Computed values

CsKMnCl4Br2 (I-4m2) by PBEsol => E<sub>form</sub> -1.4 eV per atom
AgCuAl (Imma) by WC (remark: doubtful: it includes the strain energy of another functional's geometry) => E<sub>form</sub> -0.1 eV per atom
Sc2Sb2Se3Te3 (Imm2) by HSE06 (remark: doubtful: it includes the strain energy of another functional's geometry) => E<sub>form</sub> -0.6 eV per atom
vanadium zirconium platinum selenide (VZrPtSe<sub>6</sub>) (P3m1, no. 156) by rev-vdW-DF2 => E<sub>form</sub> -0.8 eV per atom